Within r2SCAN, tetragonal Al2Rh3Cr10 (I4/mmm, #139) (remark: the magnetic order is undecided) is found to have a maximum local magnetic moment of 2.90 μ_B, a magnetic polarization J of 0.45 T and a magnitude of the spin polarisation of the Fermi-level density of states of 67 %.